DFT results

1. Ti2VCu (P4/mmm): r2SCAN meta-GGA mean Bader charge (Ti) 0.98 e, mean Bader charge (V) -0.59 e, mean Bader charge (Cu) -1.37 e
2. orthorhombic Ca3Ga8 (Immm, #71): r2SCAN meta-GGA mean Bader charge (Ca) 1.40 e, mean Bader charge (Ga) -0.53 e
3. monoclinic CdMnH2Cl8 (C2/m, #12): r2SCAN+U+rVV10 mean Bader charge (Cd) 1.23 e, mean Bader charge (Mn) 1.66 e, mean Bader charge (H) 0.40 e, mean Bader charge (Cl) -0.46 e
4. ScRuGa3 (Pm-3m): r2SCAN meta-GGA mean Bader charge (Sc) 1.50 e, mean Bader charge (Ru) -1.09 e, mean Bader charge (Ga) -0.14 e
5. tetragonal Zr2Pt2GaSb (I-42d, #122): r2SCAN meta-GGA mean Bader charge (Zr) 1.78 e, mean Bader charge (Pt) -1.80 e, mean Bader charge (Ga) 0.17 e, mean Bader charge (Sb) -0.11 e
6. rhombohedral EuPuF6 (R-3m, #166): r2SCAN+U mean Bader charge (Eu) 2.12 e, mean Bader charge (Pu) 2.57 e, mean Bader charge (F) -0.78 e
7. monoclinic Ti3Nb2In2 (C2/m, #12): r2SCAN meta-GGA mean Bader charge (Ti) 0.86 e, mean Bader charge (Nb) -0.28 e, mean Bader charge (In) -1.01 e
8. cubic K6Na14MgTl18 (Pm-3, #200): r2SCAN meta-GGA mean Bader charge (K) 0.71 e, mean Bader charge (Na) 0.76 e, mean Bader charge (Mg) 1.51 e, mean Bader charge (Tl) -0.91 e
9. trigonal MgCoIO6 (P312, #149): r2SCAN meta-GGA mean Bader charge (Mg) 1.79 e, mean Bader charge (Co) 1.52 e, mean Bader charge (I) 3.60 e, mean Bader charge (O) -1.15 e
10. V3C2 (Cmcm): r2SCAN meta-GGA mean Bader charge (V) 1.20 e, mean Bader charge (C) -1.80 e
11. monoclinic Pt6Ge5 (P2_1/m, #11): r2SCAN meta-GGA mean Bader charge (Pt) -0.58 e, mean Bader charge (Ge) 0.69 e
12. TaNbMnB4 (Imm2): r2SCAN meta-GGA mean Bader charge (Ta) 1.30 e, mean Bader charge (Nb) 1.47 e, mean Bader charge (Mn) 0.63 e, mean Bader charge (B) -0.85 e
13. orthorhombic Mg14NiFeO16 (Pmmm, #47): r2SCAN+U mean Bader charge (Mg) 1.74 e, mean Bader charge (Ni) 1.24 e, mean Bader charge (Fe) 1.39 e, mean Bader charge (O) -1.69 e
14. tetragonal Y4In3Ga (P4/mmm, #123): r2SCAN meta-GGA mean Bader charge (Y) 1.41 e, mean Bader charge (In) -1.37 e, mean Bader charge (Ga) -1.51 e
15. CeAg3Cl8 (R-3m): r2SCAN+rVV10 mean Bader charge (Ag) 0.72 e, mean Bader charge (Ce) 2.20 e, mean Bader charge (Cl) -0.54 e
16. monoclinic CaAgSn2Se4 (P2/m, #10): r2SCAN+rVV10 mean Bader charge (Ag) 0.39 e, mean Bader charge (Ca) 1.47 e, mean Bader charge (Sn) 1.02 e, mean Bader charge (Se) -0.97 e
17. BaSrZnSe3 (Pnma): r2SCAN+rVV10 mean Bader charge (Ba) 1.44 e, mean Bader charge (Sr) 1.52 e, mean Bader charge (Zn) 0.74 e, mean Bader charge (Se) -1.23 e
18. hexagonal Ho5Si3C (P6_3/mcm, #193): r2SCAN meta-GGA mean Bader charge (Ho) 1.54 e, mean Bader charge (Si) -1.90 e, mean Bader charge (C) -2.02 e
19. orthorhombic AgNb3O8 (Ibam, #72): r2SCAN meta-GGA mean Bader charge (Ag) 0.75 e, mean Bader charge (Nb) 2.88 e, mean Bader charge (O) -1.17 e
20. Hf3Zr3GaBi2 (P-62m): r2SCAN meta-GGA mean Bader charge (Hf) 0.78 e, mean Bader charge (Zr) 0.97 e, mean Bader charge (Ga) -1.81 e, mean Bader charge (Bi) -1.72 e
21. Y3Ag3SnS8 (R-3m): r2SCAN meta-GGA mean Bader charge (Ag) 0.52 e, mean Bader charge (Y) 2.04 e, mean Bader charge (Sn) 1.70 e, mean Bader charge (S) -1.17 e
22. YTa3O9 (P1): r2SCAN meta-GGA mean Bader charge (Y) 2.27 e, mean Bader charge (Ta) 3.07 e, mean Bader charge (O) -1.27 e
23. orthorhombic Tl5AgBr2Cl4 (Amm2, #38): r2SCAN+rVV10 mean Bader charge (Tl) 0.71 e, mean Bader charge (Ag) 0.56 e, mean Bader charge (Br) -0.67 e, mean Bader charge (Cl) -0.68 e
24. triclinic C12H12Cl4N2O2U (P-1, #2): r2SCAN+rVV10 mean Bader charge (N) -1.35 e, mean Bader charge (H) 0.19 e, mean Bader charge (U) 2.88 e, mean Bader charge (C) 0.17 e, mean Bader charge (O) -0.93 e, mean Bader charge (Cl) -0.68 e
25. hexagonal U3NbSb5 (P6_3/mcm, #193): r2SCAN+rVV10 mean Bader charge (U) 1.37 e, mean Bader charge (Nb) 0.84 e, mean Bader charge (Sb) -0.99 e
26. rhombohedral TaV3Te8 (R-3m, #166): r2SCAN+rVV10 mean Bader charge (Ta) 1.40 e, mean Bader charge (V) 1.13 e, mean Bader charge (Te) -0.60 e
27. trigonal Sn4I7Br (P3m1, #156): r2SCAN+rVV10 mean Bader charge (Sn) 0.99 e, mean Bader charge (I) -0.48 e, mean Bader charge (Br) -0.60 e
28. monoclinic Sc6Ge2PSe3 (C2/m, #12): r2SCAN meta-GGA mean Bader charge (Sc) 1.64 e, mean Bader charge (Ge) -1.87 e, mean Bader charge (P) -1.87 e, mean Bader charge (Se) -1.42 e
29. rhombohedral Fr3EuF6 (R-3m, #166): r2SCAN meta-GGA mean Bader charge (Fr) 0.93 e, mean Bader charge (Eu) 2.25 e, mean Bader charge (F) -0.84 e
30. orthorhombic LuMnGe2 (Cmmm, #65): r2SCAN meta-GGA mean Bader charge (Lu) 1.57 e, mean Bader charge (Mn) 0.44 e, mean Bader charge (Ge) -1.01 e
31. monoclinic Pd2Ag2AuIn2 (C2/m, #12): r2SCAN meta-GGA mean Bader charge (Pd) -0.33 e, mean Bader charge (Ag) 0.00 e, mean Bader charge (Au) -0.61 e, mean Bader charge (In) 0.64 e
32. PbPuV2O8 (C2/m): r2SCAN+U mean Bader charge (Pb) 1.56 e, mean Bader charge (Pu) 2.60 e, mean Bader charge (V) 2.28 e, mean Bader charge (O) -1.09 e